Calculated properties

rev-vdW-DF2 predicts that Sc(Me-amd)3 adsorbed on Al/Sc-terminated Al3Sc(111) precovered with 2.5 CH3CH(CH2)CH3 per nm² (2.03 nm² cell, Me-amd: N,N'-dimethylacetamidinate) has a shortest bond from adsorbate Sc to surface Al of 2.96 Å, a shortest bond from adsorbate Sc to surface Sc of 3.59 Å, a shortest bond from adsorbate N to surface Sc of 2.29 Å, a shortest bond from adsorbate N to surface Al of 2.06 Å, a longest Sc-N bond length within the adsorbate of 2.42 Å and a longest C-N bond length within the adsorbate of 1.47 Å.